Simulation summary

Formula, Space group, System, Theory, Remark, Result
wurtzite BeO, P63mc, "F on O's site, charge +1, atom: Be with 3 O at 1.59 to 1.60 Å and 1 F at 1.80 Å, 1.8 Å from the defect", HSE06 ΔSCF on r²SCAN geometries, "such values missed their lab check, which had only other elements", Be 1s core-level shift (CLS) referenced to the ideal bulk crystal 1.38 eV
regular Si-Si bond with added F near the interface of Si4O5N2 on Si(001), -, "1.0 Å deep in Si, measured from interface 1", HSE06, one site in one model; the defect moves or rebonds away from this site, "total spin moment in charge state -1 0.00 μB; shortest bond distance from the F atom, to a neighbouring Si, charge state -1 1.698 angstrom; IAO charge of the F atom, charge state -1 -0.61 e"
gas-phase reaction NCl3 → NCl2 + Cl, -, -, CCSD(T)//PBE0-D3(BJ), not checked against measurements, bond dissociation enthalpy (BDE) at 298 K 143.5 kJ/mol
the gas-phase dissociative ionization e⁻ + AlCl(NEt2) → AlCl⁺ + NEt2 + 2 e⁻, -, -, r²SCAN-D4//ωB97X-D3(BJ), not checked against measurements, thermochemical threshold Eth(0 K) 10.95 eV
Y on N's site in free-standing monolayer h-BN, -, -, r²SCAN+rVV10, the same atoms are lower as another defect; such values missed their lab check, transition level ε(+1/0) measured from the VBM 1.63 eV; CTL (+1/0) w.r.t. vacuum -4.42 eV
the gas-phase dissociation Y(SiH3)3⁻ → Y(SiH3)2⁻ + SiH3, -, -, ωB97M-V//ωB97X-D3(BJ), not checked against measurements, energy of dissociation at 0 K 2.69 eV
gaseous MgH(NEtMe), -, name: (ethylmethylamido)hydridomagnesium, r²SCAN-D4//ωB97X-D3(BJ), not checked against measurements, vertical IE 7.26 eV; adiabatic ionization energy 7.00 eV; adiabatic EA 0.35 eV; vertical photodetachment energy of the anion 1.00 eV
β-Ga2O3 (C2/m) with Si on 8.33% of the Ga sites (3.2×10²¹ cm⁻³), -, "periodic array of neutral dopants, site beside 4 O, at the undoped r2SCAN lattice, no spin-orbit coupling", LAK on r²SCAN geometries, the same calculation in HSE06 missed its lab check, calculated doping-induced change in the separation of the host-like conduction and valence band edges -0.035 eV
non-crystalline In–Ga–Zn oxide with [In]:[Ga]:[Zn] = 2:1:3, -, "Zn atom (bonded to 4 O; 3.47 Å from the defect) at an O vacancy (charge +2; the missing O was bonded to 2 In, 1 Ga and 1 Zn; nearest metals In at 2.4 Å, In at 2.5 Å, Zn at 2.6 Å, Ga at 2.8 Å and Zn at 2.9 Å)", HSE06 on r²SCAN geometries, such values missed their lab check; a learned potential made the glass, ⁶⁷Zn quadrupolar coupling constant C_Q -9.3 MHz
H-covered Si(111), -, "reaction H(g) + H* → H2(g) (abstraction by a radical) at a surface Si atom, 1.15 nm² cell", r²SCAN+rVV10, this method missed its lab check on barriers; no saddle was found, energy barrier measured from the start of the path 0.00 eV
"hydroxylated m-ZrO₂(-111), bridging OH coverage 4.5 nm⁻²", -, "reaction MoOF4 → MoOF3* + F*, 1.33 nm² periodic slab, gas held at 10 Pa", transition-state theory on optB88-vdW//r²SCAN+rVV10, "r2SCAN+rVV10 missed its lab check on sticking probabilities; includes a rearrangement of the surface; the product can fall back, so it assumes a further step that takes 1 s; with estimated vibrations", "log10 of the net rate per site in s⁻¹ at 150 °C, ignoring competing reactions -12.8; log10 of the net rate per site in s⁻¹ at 250 °C, ignoring competing reactions -10.4; log10 of the net rate per site in s⁻¹ at 350 °C, ignoring competing reactions -8.7; log10 of the net rate per site in s⁻¹ at 450 °C, ignoring competing reactions -7.6"
F at the (10-11)[1-210] symmetric tilt grain boundary in hcp Ru, -, 1.52 solute atoms per nm², PBEsol, the same calculation in r2SCAN missed its lab check, "most negative segregation energy among the sites, from the most stable site in bulk Ru (negative = attractive) -0.73 eV"